DFT results

We ran r2SCAN+rVV10 on a free-standing (010) film of 3 cation layers cut from monoclinic (P21/c) HfO2 (bare) (remark: not checked against measurements; it may have no barrier to the lower form; only metastable) and found that its σ$_{surf}$ along the 5.09 Å cell vector (tension-positive convention) is 2.28 N/m, its in-plane surface stress normal to the 5.09 Å lattice vector (positive = tensile) is 4.58 N/m and its absolute in-plane shear surface stress parallel to the 5.09 Å cell edge is 3.07 N/m.
We ran DFT-r2SCAN on an O atom (bonded to 1 In, 1 Ga and 1 Zn; 2.79 Å from the defect) at an O vacancy (charge +2; the missing O was bonded to 1 In, 2 Ga and 1 Zn; nearest metals In at 2.4 Å, Ga at 2.5 Å, Zn at 2.5 Å, Ga at 2.7 Å and Ga at 3.3 Å) in InGaZnO$_{4}$ in a low-density amorphous state at 5.53 g/cm³ (remark: such values missed their lab check; a learned potential made the glass) and found that its ¹⁷O quadrupolar coupling constant C_Q is 4.96 MHz and its asymmetry η$_{Q}$ of the quadrupole coupling tensor is 0.45.
When the O–Ge complex ($\mathrm{O_{i}}$–$\mathrm{Ge_{Al}}$) in corundum (Al$_{2}$O$_{3}$) (net charge -1 e) is calculated with DFT-r2SCAN (remark: such values missed their lab check, which had only other elements), the initial-state ΔBE(Al 2p) vs. defect-free crystal (single atom at r = 1.9 Å from defect center) is -0.06 eV, the initial-state ΔBE(Al 2p) vs. defect-free crystal (single atom at r = 2.3 Å from defect center) is -0.25 eV, the initial-state ΔBE(Al 2p) vs. defect-free crystal (single atom at r = 2.4 Å from defect center) is -0.24 eV, the Al 2p binding energy shift from the defect-free crystal in the initial-state approximation, for one atom 3.1 Å from the defect centre (lower value of 2 site types at this distance) is -0.08 eV and the initial-state ΔE$_{B}$(Al 2p) w.r.t. perfect crystal (one atom at r = 3.1 Å from defect center, higher-valued of 2 site types at this r) is -0.02 eV.
When ZrCl$_{4}$ adsorbed on clean Si(100)-(2×2), primitive cell, buckled dimers (0.85 intact molecules per nm²) is calculated with r2SCAN+rVV10 (remark: partly dissociated, with a bond stretched by over 18%; at best metastable, as a reacted form is lower in r2SCAN+rVV10), the shortest bond length between an Zr atom of the adsorbate and an Si atom of the surface is 2.74 angstrom, the shortest bond length between an Cl atom of the adsorbate and an Si atom of the surface is 2.17 angstrom and the largest Zr-Cl bond length change, adsorbed minus free molecule is 0.457 angstrom.
When the reaction O-H* + CoCp(CO)2 → O-Co(CO)2* + CpH (CoCp(CO)2 = dicarbonyl(cyclopentadienyl)cobalt) on methylated a-SiO$_{2}$ representing SiOCH, with surface densities of 2.8 nm⁻² for Si-CH$_{3}$ and 1.4 nm⁻² for OH (10 Pa gas pressure, 1.45 nm² cell) is calculated with transition-state theory on ωB97M-V//r2SCAN+rVV10 (remark: r2SCAN+rVV10 missed its lab check on sticking probabilities; one patch of a glass that a learned potential made; the slab may have a lower form), the Arrhenius activation energy of the surface reaction starting from the adsorbed state at 250 °C is 1.86 eV, the log10 of the rate constant from the adsorbed state in s⁻¹ at 250 °C is -5.3, the log10 of the back-reaction rate constant in s⁻¹ at 250 °C is 8.4 and the base-10 logarithm of the reactive sticking coefficient, 250 °C is -16.2.
When dissociative electron capture by gaseous ZnH(SiH$_{3}$) to give Zn(SiH$_{3}$) + H⁻ is calculated with CCSD(T)//ωB97X-D3(BJ) (remark: not checked against measurements), the thermochemical reaction threshold ΔE(0 K) is 2.54 eV.
When gaseous AlH3(NEtMe2) (name: (ethyldimethylamine)trihydridoaluminium (DMEAA)) is calculated with ωB97M-V//ωB97X-D3(BJ), the energy change on structural relaxation of the cation after vertical ionization is -1.13 eV.
When the reaction Ru(C2H5)Cp(CO)2* → Ru(C2H4)Cp(CO)2* + H* on Ru(0001) precovered with 10.1 O per nm² (A = 1.59 nm²) is calculated with harmonic transition-state theory on rev-vdW-DF2 (remark: this method missed its lab check on clean surfaces' barriers; may be too fast, as any rise to the separated fragments isn't counted), the base-10 logarithm of the forward reaction rate constant in s⁻¹ at 200 °C is 8.0, the base-10 logarithm of the forward reaction rate constant in s⁻¹ at 300 °C is 9.1 and the base-10 logarithm of the forward reaction rate constant in s⁻¹ at 400 °C is 9.9.
We ran r2SCAN+rVV10 on the reaction HBr(g) → Br(surface) + 1/2 H2(g) on clean p(2×2)-reconstructed Ge(100) surface with asymmetric (buckled) dimers after uptake of 1.6 Br atoms/nm² (cell area 1.28 nm²) (remark: this method missed its lab check on metals) and found that its mean ΔE$_{rxn}$ from zero up to this coverage is -1.50 eV.
When randomly located hydrogen interstitial defects (H_i) in cubic Mo (space group Im$\bar{3}$m, No. 229) (mean over directions with stationary atoms, 3.0 defects for every 100 sites of the host lattice) is calculated with LDA + Kubo-Greenwood on PBEsol geometries (remark: not checked against measurements), the residual electrical resistivity is 2.6 μΩ-cm and the ρ$_{res}$/c (c = defect concentration) is 0.87 μΩ cm per % of sites.
We ran ωB97M-V/SMD//B3LYP-D4 on the first intermediate in the aqueous cleavage of the Si-N bond of Si(NH2)2(OH)-NHSiH3 (a cluster model of silicon nitride) by water (helped by HF) (3 further explicit waters, etchant at 1 mol/L, associative path; at this point: adduct) and found that its bond order (Wiberg) of the Si–N linkage to the departing fragment is 0.73, its intrinsic atomic orbital (IAO) charge on the Si center is 1.76 e and its IAO atomic charge on the departing N atom is -1.20 e.
When Na interstitial in a-Si$_{3}$N$_{4}$ (q = +1, midgap Fermi level, mean over the most stable site in each supercell) is calculated with PBEsol on r2SCAN geometries (remark: not checked against measurements; a learned potential made the glass; the guest binds to a flaw of the glass in some cells), the solution energy with respect to elemental bulk Na is -0.87 eV and the insertion energy relative to an isolated Na atom is -2.02 eV.